LDA run on (11-20)-oriented Fe3Mn surface in P-6m2, film thickness 6.1 Å (remark: doubtful) finished: mean density of states in a window of roughly ±0.2 eV centred on EF = 2.021 states/eV per atom
GGA-PBEsol run on ordered In0.75Ga0.25P in P-43m finished: ρ = 4.657 g cm⁻³, mean nearest-neighbour (NN) spacing = 2.443 Å, cell length a = 5.767 Å, average distance from Ga to its 4 nearest neighbors = 2.387 Å, average distance from In to its 4 nearest neighbors = 2.536 Å
PET-OMat-S (machine-learned potential) run on ordered Ge0.375Si0.625 in Amm2, neutral germanium monovacancy (site 2 of 2), 32-atom simulation cell, Si-rich chemical potentials finished: defect formation enthalpy ΔHf = 2.81 eV
GGA-PBE run on PtFeSi2 in P2_1 finished: smallest interatomic separation = 2.407 Å
SCAN run on VTiO4 in Pnc2 finished: mean density of states in a window of roughly ±0.4 eV centred on EF = 0.210 states/eV per atom, degree of spin polarisation around EF = 99.48 %, maximum local spin moment = 1.014 μ_B
HSE06@PBE run on ordered InTe0.5Se0.5, 2D form (remark: doubtful) finished: E_vac − E_CBM = 3.95 eV
HSE06@PBE run on (11-20)-oriented Cs2FI surface in R-3m, film thickness 7.2 Å finished: calculated lowest direct band-gap energy E_dir = 4.176 eV
r2SCAN+D3(BJ) run on NbW2MoSe8 in Pmm2 finished: cell length a = 3.343 Å, b = 12.89 Å, unit-cell edge length c = 5.790 Å
GGA-PBE run on rock-salt manganous sulfide, arsenic atom occupying a sulfur lattice site, 1 in every 16 substituted (remark: not the ground state) finished: substitution energy = 0.92 eV
GGA-PBE run on Si2AsP, sheet finished: cell length a = 3.609 Å, b = 20.99 Å, thickness t measured between outermost atomic centres = 4.761 Å
GGA-PBEsol run on ThCo2As2 in P4/nmm, (100) surface, 4.1 Å film finished: specific surface energy = 1.26 J m-2
GGA-PBE run on TiSrLiH6 in F-43m, neutral lithium monovacancy, 36 atoms per supercell, pure elements as reference (remark: doubtful: it includes the strain energy of another functional's geometry) finished: defect formation enthalpy ΔHf = 2.03 eV